{"compound": "a-HfO2/a-Al2O3 interface with a nearby oxygen vacancy", "system": "0.1 Å into the amorphous Al2O3 from interface 1, at a site bonded to 1 Al + 2 Hf", "method": "HISS", "remark": "one site in one model; the glass itself may hold the carrier; the defect moves or rebonds away from this site; a lower structure may be missing; the same calculation in HSE06 missed its lab check", "(+2/-1) charge transition level above the VBM of amorphous HfO2 [eV]": 5.55}
{"compound": "an O vacancy with added 2 F near the interface of amorphous HfO2 on amorphous SiO2", "system": "2.7 Å into the amorphous HfO2 from interface 1", "method": "TASK", "remark": "one site in one model; the glass itself may hold the carrier; includes a wider rearrangement of the stack; involves a charge at which the stack's own anions bond to each other; the same calculation in HSE06 missed its lab check", "(+2/0) charge transition level above the VBM of amorphous HfO2 [eV]": 0.22}